Crystal	Case	Functional	Remark	Result
conversion of surface-bound MoOCl4 and AlH3 into surface-bound AlH3Cl and MoOCl3 on Mo(110)	-	harmonic transition-state theory on r2SCAN+rVV10//rev-vdW-DF2	the same calculation in rev-vdW-DF2 missed its lab check on barriers; the barrier may be far too high, as the path may not begin at the reactant's lowest pose; only an estimate, as no saddle converged	base-10 logarithm of the per-site forward rate constant in s⁻¹ at 200 °C and unit coverages 4.3; base-10 logarithm of the per-site forward rate constant in s⁻¹ at 300 °C and unit coverages 5.6; base-10 logarithm of the per-site forward rate constant in s⁻¹ at 400 °C and unit coverages 6.6
reaction Ru(hfac)* + H* → Ru* + Hhfac* on Ru(0001)	Hhfac: hexafluoroacetylacetone (enol), hfac: hexafluoroacetylacetonate	harmonic transition-state theory on optB88-vdW//rev-vdW-DF2	the same calculation in rev-vdW-DF2 missed its lab check on barriers; the saddle is only one stage's, and another may be higher; the barrier may be far too high, as the path may not begin at the reactant's lowest pose; DFT didn't follow the whole path	base-10 logarithm of the per-site forward rate constant in s⁻¹ at 200 °C and unit coverages -4.7; base-10 logarithm of the per-site forward rate constant in s⁻¹ at 300 °C and unit coverages -1.5; base-10 logarithm of the per-site forward rate constant in s⁻¹ at 400 °C and unit coverages 0.8; log10 of the reverse reaction rate per site in s⁻¹ at unit coverages and 300 °C 2.2
*SiH4 → *SiH3 + *H on Rh(111) predosed with chlorine to 7.0 atoms nm⁻²	periodic surface cell of 1.01 square nanometres	harmonic transition-state theory on RPBE//rev-vdW-DF2	an adsorbed state may be short-lived; it may split as it lands	base-10 logarithm of the forward reaction rate constant in s⁻¹ at 200 °C 12.4; base-10 logarithm of the forward reaction rate constant in s⁻¹ at 300 °C 12.5; base-10 logarithm of the forward reaction rate constant in s⁻¹ at 400 °C 12.5
reaction Ir(MeCp)* + O* → Ir(cyclo[C(CH2)CHCHCHCH])* + OH* on Ir(111)	-	harmonic transition-state theory on optB88-vdW//rev-vdW-DF2	the same calculation in rev-vdW-DF2 missed its lab check on barriers; the barrier may be too low, as DFT didn't follow the whole path	base-10 logarithm of the per-site forward rate constant in s⁻¹ at 200 °C and unit coverages -0.6; base-10 logarithm of the per-site forward rate constant in s⁻¹ at 300 °C and unit coverages 1.7; base-10 logarithm of the per-site forward rate constant in s⁻¹ at 400 °C and unit coverages 3.3; log10 of the reverse reaction rate per site in s⁻¹ at unit coverages and 300 °C 6.2